H-terminated Si(100)-(2×1), one H per dimer atom, etch step (*Si)SiF3 + HCl(g) → *SiH + SiClF3(g) (HCl breaking the last Si-Si back bond; once the site has reacted with 2 HF), 1.18 nm² cell by ωB97M-V//r2SCAN+rVV10 (remark: not checked against measurements) -> ΔE_ads before reaction (negative if bound) -0.19 eV, lowest reaction energy found among the sites, separated reactants to separated products -0.92 eV
low-cristobalite SiO2(101) with 4.9 single silanol groups per square nanometre, reaction O-H* + SiMe3(NEt2) → O-SiMe3* + HNEt2 (first ligand exchange), 1.63 nm² cell by ωB97M-V//r2SCAN+rVV10 with a CCSD(T) cluster correction (remark: not checked against measurements) -> adsorption energy of the reactant before it reacts (negative values mean binding) -0.99 eV, energy change on going from the separated reactants to the separated products -1.06 eV, reaction energy excluding product desorption (separated reactants to adsorbed products) -1.49 eV, energy cost of desorbing the gaseous product from the surface 0.43 eV